Simulation summary

* intermediate in the aqueous cleavage of the Ti-N bond of Ti(OOH)(OH)2-NHTi(OH)3 (a cluster model of titanium nitride in peroxide) by HCl, 3 further explicit waters, etchant at 1 mol/L, its parts already together, a path on which the metal first binds the new group; at this point: with the bond whole and a new group other than water on the metal: ωB97M-V/SMD//B3LYP-D4 Ti-N Wiberg bond order (bond to the leaving group) 0.49, intrinsic atomic orbital charge on the central Ti 1.31 e, intrinsic atomic orbital charge on the leaving N -0.93 e, Ti-Cl Wiberg bond order (new bond) 0.62
* first transition state in the aqueous cleavage of the Ti-N bond of Ti(OH)3-NHTi(OH)3 (a cluster model of the oxidised surface of a nitride of Ti) by HF2⁻ with NH4⁺, 3 further explicit waters, etchant at 1 mol/L, its parts already together, a path on which the metal first binds the new group; at this point: Ti-F forms and H transfer: ωB97M-V/SMD//B3LYP-D4 Ti-N Wiberg bond order (bond to the leaving group) 0.46, intrinsic atomic orbital charge on the central Ti 1.40 e, intrinsic atomic orbital charge on the leaving N -0.94 e, Ti-F Wiberg bond order (forming bond) 0.30
* the second intermediate in the aqueous cleavage of the Ti-N bond of Ti(OOH)(OH)2-NHTi(OH)3 (a cluster model of titanium nitride in peroxide) by HF2⁻, 3 further explicit waters, etchant at 1 mol/L, a path on which the metal first binds the new group; at this point: with the bond whole and a new group other than water on the metal: ωB97M-V/SMD//B3LYP-D4 Ti-N Wiberg bond order (bond to the leaving group) 0.36, intrinsic atomic orbital charge on the central Ti 1.44 e, intrinsic atomic orbital charge on the leaving N -0.93 e
* first transition state in the aqueous cleavage of the Ti-N bond of Ti(OOH)(OH)2-NHTi(OH)3 (a cluster model of titanium nitride in peroxide) by F⁻, 3 further explicit waters, etchant at 1 mol/L, a path on which the metal first binds the new group; at this point: Ti-F forms: ωB97M-V/SMD//B3LYP-D4 Ti-N Wiberg bond order (bond to the leaving group) 0.40, intrinsic atomic orbital charge on the central Ti 1.36 e, intrinsic atomic orbital charge on the leaving N -0.97 e, Ti-F Wiberg bond order (forming bond) 0.07
* second transition state in the aqueous cleavage of the Ti-N bond of Ti(OH)3-NHTi(OH)3 (a cluster model of the oxidised surface of a nitride of Ti) by HF2⁻, 3 further explicit waters, etchant at 1 mol/L, a path on which the metal first binds the new group; at this point: Ti-F forms: ωB97M-V/SMD//B3LYP-D4 Ti-N Wiberg bond order (bond to the leaving group) 0.48, intrinsic atomic orbital charge on the central Ti 1.45 e, intrinsic atomic orbital charge on the leaving N -0.97 e, Ti-F Wiberg bond order (forming bond) 0.04
* second transition state in the aqueous cleavage of the Ti-N bond of Ti(OH)3-NHTi(OH)3 (a cluster model of the oxidised surface of a nitride of Ti) by oxalic acid, 3 further explicit waters, etchant at 1 mol/L, a path on which the metal first binds the new group; at this point: Ti-O forms: ωB97M-V/SMD//B3LYP-D4 Ti-N Wiberg bond order (bond to the leaving group) 0.50, intrinsic atomic orbital charge on the central Ti 1.49 e, intrinsic atomic orbital charge on the leaving N -0.92 e, Ti-O Wiberg bond order (forming bond) 0.03
* the second transition state in the aqueous cleavage of the Ti-N bond of Ti(OH)3-NHTi(OH)3 (a cluster model of the oxidised surface of a nitride of Ti) by two HF, 3 further explicit waters, etchant at 1 mol/L, its parts already together, a path on which the metal first binds the new group; at this point: Ti-F forms: ωB97M-V/SMD//B3LYP-D4 Ti-N Wiberg bond order (bond to the leaving group) 0.49, intrinsic atomic orbital charge on the central Ti 1.43 e, intrinsic atomic orbital charge on the leaving N -0.93 e, Ti-F Wiberg bond order (forming bond) 0.06
* the first intermediate in the aqueous cleavage of the Ti-N bond of Ti(NH2)3-NHTi(NH2)3 (a cluster model of a nitrogen-rich nitride of Ti) by H2O2 (keeping its O-O bond), 3 further explicit waters, etchant at 1 mol/L, a path on which the metal first binds the new group; at this point: with the bond whole and a new group other than water on the metal: ωB97M-V/SMD//B3LYP-D4 Ti-N Wiberg bond order (bond to the leaving group) 0.43, intrinsic atomic orbital charge on the central Ti 1.28 e, intrinsic atomic orbital charge on the leaving N -0.92 e
* transition state in the aqueous cleavage of the Ti-N bond of Ti(NH2)3-NHTi(NH2)3 (a cluster model of a nitrogen-rich nitride of Ti) by OH⁻, 3 further explicit waters, etchant at 1 mol/L, hydrolysis; at this point: Ti-N breaks: ωB97M-V/SMD//B3LYP-D4 Ti-N Wiberg bond order (bond to the leaving group) 0.09, intrinsic atomic orbital charge on the central Ti 1.23 e, intrinsic atomic orbital charge on the leaving N -0.96 e
* transition state in the aqueous cleavage of the Ti-N bond of Ti(OH)3-NHTi(OH)3 (a cluster model of the oxidised surface of a nitride of Ti) by water, 3 further explicit waters, in pure water, hydrolysis; at this point: Ti-N breaks: ωB97M-V/SMD//B3LYP-D4 Ti-N Wiberg bond order (bond to the leaving group) 0.07, intrinsic atomic orbital charge on the central Ti 1.52 e, intrinsic atomic orbital charge on the leaving N -0.91 e
* intermediate in the aqueous cleavage of the Ti-N bond of Ti(OH)3-NHTi(OH)3 (a cluster model of the oxidised surface of a nitride of Ti) by HCl, 3 further explicit waters, etchant at 1 mol/L, its parts already together, a path on which the metal first binds the new group; at this point: with the bond whole and a new group other than water on the metal: ωB97M-V/SMD//B3LYP-D4 Ti-N Wiberg bond order (bond to the leaving group) 0.47, intrinsic atomic orbital charge on the central Ti 1.33 e, intrinsic atomic orbital charge on the leaving N -0.95 e, Ti-Cl Wiberg bond order (new bond) 0.67
* intermediate in the aqueous cleavage of the Ti-N bond of TiF3-NH2 (a cluster model of the oxidised surface of a nitride of Ti) by F⁻, 3 further explicit waters, etchant at 1 mol/L, a path on which the metal first binds the new group; at this point: with the bond whole and a new group other than water on the metal: ωB97M-V/SMD//B3LYP-D4 Ti-N Wiberg bond order (bond to the leaving group) 0.28, intrinsic atomic orbital charge on the central Ti 1.59 e, intrinsic atomic orbital charge on the leaving N -0.80 e, Ti-O Wiberg bond order (new bond) 1.01
* first transition state in the aqueous cleavage of the Ti-N bond of Ti(NH2)3-NHTi(NH2)3 (a cluster model of a nitrogen-rich nitride of Ti) by HF2⁻, 3 further explicit waters, etchant at 1 mol/L, a path on which the metal first binds the new group; at this point: Ti-F forms: ωB97M-V/SMD//B3LYP-D4 Ti-N Wiberg bond order (bond to the leaving group) 0.47, intrinsic atomic orbital charge on the central Ti 1.29 e, intrinsic atomic orbital charge on the leaving N -0.93 e, Ti-F Wiberg bond order (forming bond) 0.06
* intermediate in the aqueous cleavage of the Ti-N bond of Ti(OOH)(OH)2-NHTi(OH)3 (a cluster model of titanium nitride in peroxide) by HF with H3O⁺, 3 further explicit waters, etchant at 1 mol/L, its parts already together, a path on which the metal first binds the new group; at this point: with the bond whole and a new group other than water on the metal: ωB97M-V/SMD//B3LYP-D4 Ti-N Wiberg bond order (bond to the leaving group) 0.37, intrinsic atomic orbital charge on the central Ti 1.50 e, intrinsic atomic orbital charge on the leaving N -0.92 e, Ti-F Wiberg bond order (new bond) 0.72
* first transition state in the aqueous cleavage of the Ti-N bond of Ti(OH)3-NH2 (a cluster model of the oxidised surface of a nitride of Ti) by HO2⁻ (keeping its O-O bond), 3 further explicit waters, etchant at 1 mol/L, a path on which the metal first binds the new group; at this point: Ti-O forms: ωB97M-V/SMD//B3LYP-D4 Ti-N Wiberg bond order (bond to the leaving group) 0.35, intrinsic atomic orbital charge on the central Ti 1.36 e, intrinsic atomic orbital charge on the leaving N -0.80 e, Ti-O Wiberg bond order (forming bond) 0.03
* the first intermediate in the aqueous cleavage of the Ti-N bond of Ti(OH)3-NHTi(OH)3 (a cluster model of the oxidised surface of a nitride of Ti) by H2SO4, 3 further explicit waters, etchant at 1 mol/L, its parts already together, a path on which the metal first binds the new group; at this point: with the bond whole and a new group other than water on the metal: ωB97M-V/SMD//B3LYP-D4 Ti-N Wiberg bond order (bond to the leaving group) 0.51, intrinsic atomic orbital charge on the central Ti 1.46 e, intrinsic atomic orbital charge on the leaving N -0.91 e